YAuSi (P-6m2), (11-20) surface, 8.5 Å film
functional: SevenNet-0 (machine-learned potential)
specific surface energy: 1.1 J/m^2

Al2Cu2PtCoZr2 (P-4m2, tetragonal)
functional: HISS
density of states within about 0.4 eV of the Fermi energy: 0.422 states/eV per atom

Cu2MgSiS2Se2 (Fmm2, orthorhombic), point defect Sb_Si, 1 in every 4 substituted
functional: HSE06
remark: doubtful: it includes the strain energy of another functional's geometry
substitutional energy: 2.5 eV

3R-indium monoselenide, point defect Pd_Se (site 1 of 2), 25% Pd-doped
functional: r2SCAN+rVV10
lattice parameter a: 3.953 Å
cell parameter along the c axis: 23.77 Å
average of the 3 shortest interatomic distances from the doping site: 2.703 Å
change in average atomic volume: -8.898 %

Ti4GeC2P (P-6m2, hexagonal), point defect V_C (q = 0), 32-atom supercell
functional: r2SCAN+D3(BJ)
density of states within about 0.4 eV of the Fermi energy: 0.440 states/eV per atom

Lu2Te3 (Fddd), (001) surface, 6.3 Å film
functional: SOGGA
ionisation energy: 4.8 eV

KCNSe (P21/c), rubidium on the potassium site, substituted fraction x = 1/8
functional: HSE06
lattice parameter a: 4.636 Å
lattice parameter b: 7.845 Å
cell parameter along the c axis: 12.14 Å
average of the 3 shortest interatomic distances from the doping site: 3.067 Å
change in average atomic volume: 0.885 %

MnMoV2 (P4/mmm, tetragonal), point defect Fe_Mn, 1 in every 8 substituted
functional: r2SCAN
density of states within about 0.4 eV of the Fermi energy: 0.573 states/eV per atom

Zn2MgS3(100) slab (Cmc21, orthorhombic), 11.6 Å thick film
functional: HSE06
calculated energy gap: 4.0 eV

Nb5Ru (Cmmm)
functional: LAK
density of states within about 0.4 eV of the Fermi energy: 0.793 states/eV per atom

strontium stannate (SrSnO3) (Imma, orthorhombic), point defect Re_Sr, 1 in every 8 substituted
functional: MS-B86bl
remark: doubtful: the moment doesn't fit the electron count, so bands are partly filled on this k-mesh
total magnetization of the cell: 3.963 μ_B
highest spin moment of any atom: 3.137 μ_B

Pt6CrV (P4/mmm, tetragonal), point defect Al_Pt (next to 8 Pt and 4 V), 1 in every 24 substituted
functional: PBEsol
lattice parameter a: 3.876 Å
cell parameter along the c axis: 7.695 Å
average of the 12 shortest interatomic distances from the doping site: 2.706 Å
change in average atomic volume: -0.019 %

InTlSe(100) slab (C2/m, monoclinic), 21.6 Å thick film
functional: TM
WF: 3.5 eV

SbSeCl (R-3m, rhombohedral), 2D slab, layer count 1
functional: HSE06+BSE
lowest direct exciton binding energy: 0.656 eV
lowest optically allowed excitonic transition energy: 1.844 eV

MgTa4Rh5 (P4/mmm), (110) surface, 8.2 Å film
functional: SevenNet-l3i5 (machine-learned potential)
specific surface energy: 1.4 J/m^2

CaSrNF (R3m, rhombohedral)
functional: PET-MAD-S 1.6 (machine-learned potential)
remark: without LO-TO splitting
highest-frequency Γ mode without LO–TO splitting: 451 cm-1

rock-salt GaP (Fm-3m)
functional: MN12-SX
calculated energy gap: 0.0 eV
measured: GaP (F-43m): band gap = 2.24 eV (p-type)

IrRu2Sc3 (P4/mmm, tetragonal), point defect V_Ru (q = 0), 24 atoms per supercell, pure elements as reference
functional: TM
remark: doubtful: it includes the strain energy of another functional's geometry
E_form: 1.2 eV

Y2Ge3N4O3 (P-421m), (100) surface, 11.7 Å film
functional: r2SCAN
specific surface energy: 2.0 J/m^2

Al2SnO5 (Cmcm), V substituting for Sn, 1 in 6
functional: PBEsol
total magnetization of the cell: 1 μ_B
highest spin moment of any atom: 0.790 μ_B

BaMgIn3Ga (P3m1)
functional: LDA
density of states within about 0.4 eV of the Fermi energy: 0.499 states/eV per atom

SnNiSc (F-43m, cubic)
functional: PET-OMat-S (machine-learned potential)
longitudinal sound velocity vl (polycrystalline): 4.537 km s⁻¹
S-wave velocity of the polycrystalline material: 2.055 km s⁻¹
θD^el: 256.1 K

La2TiIr3Si4 (C222), In substituting for Si (site 2 of 3), 1 in 12
functional: vdW-DF2
density of states within about 0.4 eV of the Fermi energy: 0.719 states/eV per atom

Ni6CoSb (P4/mmm, tetragonal), point defect V_Ni (q = 0) (next to 8 Ni and 4 Sb), 32 atoms per supercell, pure elements as reference
functional: r2SCAN
E_form: 0.3 eV

NiCo3Ir (R3m, rhombohedral)
functional: MACE-MPA-0 (machine-learned potential)
elastic modulus C44: 91.47 GPa
ν_VRH: 0.288
longitudinal sound velocity vl (polycrystalline): 5.620 km s⁻¹
S-wave velocity of the polycrystalline material: 3.068 km s⁻¹
θD^el: 445.5 K

CaZn4Al2 (I4/mmm)
functional: PBEsol
cell volume per atom: 17 Å³ per atom

Nb7TaAsP7 (P2, monoclinic), point defect V_Nb (q = 0) (site 5 of 5), 32 atoms per supercell, pure elements as reference
functional: r2SCAN
E_form: 4.8 eV

ZnCoRhTa (I-4m2, tetragonal)
functional: HSE06
remark: doubtful: it includes the strain energy of another functional's geometry
formation energy from the elements: -0.3 eV/atom

potassium tin tribromide (KSnBr3) (Cmcm, orthorhombic)
functional: HISS
calculated direct band gap: 3.120 eV
harmonic average of the effective mass of holes over crystal directions: 0.518 m_0

ordered RuAl1.5Ga0.5 (C2, monoclinic)
functional: HSE03
calculated energy gap: 0.4 eV

Ag4Au5 (I4/mmm, tetragonal), point defect Ag_i (q = 0), 27-atom supercell
functional: LDA
density of states within about 0.4 eV of the Fermi energy: 0.294 states/eV per atom

In12MgCa3 (P4/mmm, tetragonal), point defect V_In (q = 0) (site 3 of 5), 32-atom supercell
functional: HSEsol
density of states within about 0.4 eV of the Fermi energy: 0.414 states/eV per atom